MoIr2Co in Amm2, neutral Co vacancy, 32-atom cell, from the pure elements | DFT-PBEsol | formation energy E$_f$ 2.2 eV
RhCu2Al3 in P-3m1, neutral Al-on-Rh antisite, 36-atom cell, from the pure elements | DFT-r2SCAN (remark: doubtful) | formation energy E$_f$ 3.1 eV